[r2SCAN+U shifted to the HSE06 gap] NaCeCu₂Cl₈ (P1̄, #2): coefficient of direct absorption for 589 nm light = 12 per μm
[r2SCAN+rVV10 shifted to the HSE06 gap] LiCuPaTe₃ (Cmcm, #63): coefficient of direct absorption for 589 nm light = 8.9 per μm
[r2SCAN shifted to the HSE06 gap] Ag₃TiF₉ (Cc, #9): coefficient of direct absorption for 589 nm light = 13 per μm
[r2SCAN+rVV10 shifted to the HSE06 gap] K(O₂)₄ (P1, #1): coefficient of direct absorption for 589 nm light = 14 per μm
[r2SCAN+rVV10 shifted to the HSE06 gap] Ba₂N₂Te (C2/c, #15): coefficient of direct absorption for 589 nm light = 27 per μm
[r2SCAN+U shifted to the HSE06 gap] BaYFe₂O₅ (P4/mmm, #123): coefficient of direct absorption for 589 nm light = 30 per μm
[r2SCAN+U shifted to the HSE06 gap] Mn₁₂O₇F₁₇ (P1, #1): coefficient of direct absorption for 589 nm light = 9.1 per μm
[r2SCAN+U+rVV10 shifted to the HSE06 gap] TlCd₂MnBr₈ (P1̄, #2): coefficient of direct absorption for 589 nm light = 11 per μm, theoretical maximum power conversion efficiency of a 0.5 μm thick solar cell from direct absorption = 25.2 %
[r2SCAN+rVV10 shifted to the HSE06 gap] PaS₃ (P2₁/m, #11): coefficient of direct absorption for 589 nm light = 12 per μm, theoretical maximum power conversion efficiency of a 0.5 μm thick solar cell from direct absorption = 23.4 %
[r2SCAN shifted to the HSE06 gap] Ag₂Sb₂S₅ (P1̄, #2): coefficient of direct absorption for 589 nm light = 18 per μm
[r2SCAN+U+rVV10 shifted to the HSE06 gap] RbAg₂CrCl₈ (P1̄, #2): coefficient of direct absorption for 589 nm light = 7.9 per μm
[r2SCAN+rVV10 shifted to the HSE06 gap] C₂₄H₁₈Cl₂N₄O₂ (P1̄, #2): coefficient of direct absorption for 589 nm light = 12 per μm
[r2SCAN shifted to the HSE06 gap] RbCrOsO6 (P312): coefficient of direct absorption for 589 nm light = 46 per μm
[r2SCAN shifted to the HSE06 gap] Sr₂PtSbO₆ (C2/m, #12): coefficient of direct absorption for 589 nm light = 13 per μm
[r2SCAN+U+rVV10 shifted to the HSE06 gap] MnNBr₃ (C2/m, #12): coefficient of direct absorption for 589 nm light = 25 per μm
[r2SCAN shifted to the HSE06 gap] Ba₄PaIr₃O₁₂ (R3̄m, #166): coefficient of direct absorption for 589 nm light = 4.2 per μm